## α-cristobalite SiO2(101) with 4.9 NH2 per nm², etch step (*O)2SiF2 + H2O(g) → (*O)SiF2(OH) + *OH (H2O breaking the Si-O back bond; once the site has reacted with 1 HF), 1.63 nm² cell
HSE06-D3(BJ)//r²SCAN+rVV10 with a CCSD(T) cluster correction results
remark: not checked against measurements; the surface is metastable, as it has a lower form
adsorption energy before reaction (negative if bound): -0.43 eV
reaction energy (from the separated reactants to the product): 0.16 eV

## Ge(001)-(2×1):H surface, apart from the reacting sites, reaction GeCl4(g) → GeCl3* + Cl* (dissociative adsorption) at the two atoms of one dimer (bare Ge and bare Ge), slab model with a 2.56 nm² lateral cell
HSE06-D3(BJ)//r²SCAN+rVV10 results
remark: not checked against measurements
adsorption energy before reaction (negative if bound): -0.63 eV
reaction energy (from the separated reactants to the product): -2.76 eV